With vdW-DF-cx, we obtain for the silicon (110) surface (7.7 Å film, hydrogen-capped) an ionisation energy of 4.85 eV.
Calculations on a neutral interstitial oxygen atom in hexagonal CaGa$_2$GeTe (P6$_3$mc) (30-atom cell) with PBE yield a maximum displacement of a host atom from its unrelaxed position of 0.455 Å.
Calculations on tetragonal lithium aluminum gallium carbide (Li$_2$AlGaC$_2$) (P$\bar{4}$m2) with PBEsol yield a maximum zone-centre vibrational frequency of the computational cell of 650.6 cm-1 and a ΔH$_{mix}$ relative to LiGaC (F$\bar{4}$3m) and LiAlC (F$\bar{4}$3m) of 1.491 meV per atom.
With r²SCAN+rVV10, we obtain for NiPtAg6Cu8 (Pm) (remark: doubtful: it includes the strain energy of another functional's geometry) a formation energy of 0.09 eV atom⁻¹.
With PBEsol, we obtain for orthorhombic Ni$_2$Cu$_3$ intermetallic (Immm) a lattice parameter a of 2.489 Å, a length of lattice vector b of 3.543 Å, a c-axis lattice parameter of 12.42 Å, a density ρ of 9.339 g/cm3, a mean distance to the closest neighbouring atom of 2.467 Å and a minimum interatomic distance of 2.457 Å.
With PBEsol, we obtain for a neutral Ti vacancy in LiTi2S4 (Fd-3m) (28-atom cell) an average displacement of first-nearest-neighbor atoms away from the defect site of 0.062 Å and a maximum displacement of a host atom from its unrelaxed position of 0.205 Å.
With r2SCAN, we obtain for Ta2W2O11 (R-3m) (remark: doubtful: it includes the strain energy of another functional's geometry) a formation energy of -2.65 eV atom⁻¹.
Calculations on a neutral arsenic vacancy defect (site 2 of 2) in monoclinic Al$_4$As$_2$PSb (Pm) (32-atom cell) with PBEsol yield an average displacement of first-nearest-neighbor atoms away from the defect site of -0.290 Å and a maximum displacement of a host atom from its unrelaxed position of 0.426 Å.
Calculations on the rock-salt indium nitride (001) surface (Fm$\bar{3}$m) (14.0 Å film) with LDA (remark: doubtful: it includes the strain energy of another functional's geometry) yield a surface energy γ of 1.09 J m⁻².
Calculations on the B1 sodium bromide (001) surface (11.8 Å film) with PBE+D3 yield an ionisation energy of 6.38 eV.
With PBE+D3(BJ), we obtain for an atomically thin sheet of tetragonal lanthanum diiodide (I4/mmm) (3 layers) a density of states within about 0.2 eV of the Fermi energy of 0.383 states/eV per atom.
Calculations on Ti2MoAl (Fm-3m) with PBEsol (remark: doubtful: the average over energy may be far from the value at the Fermi level itself, and can even change the other way) yield a density of states within about 0.4 eV of the Fermi energy of 0.677 states/eV per atom.
With PBEsol, we obtain for trigonal ordered LiCl$_{0.5}$Br$_{0.5}$ (P3m1) a V/N of 22.3 Å³/atom.
With MACE-MPA-0+D3(BJ) (machine-learned potential), we obtain for a neutral sulfur vacancy defect in 2H-molybdenum disulphide (under +0.75% of biaxial strain in the (0001) plane, 24-atom cell, Mo-rich) an E$_{form}$ of 1.56 eV.
With MACE-MPA-0 (machine-learned potential), we obtain for Se substituting for N (site 2 of 4) in TaNbN2 (Pmm2) (1 in 12) a substitution energy of 4.50 eV.
Calculations on the cubic cesium hexabromostannate (111) surface (12.5 Å film) with HSE06@PBE yield a theoretical band gap of 2.63 eV.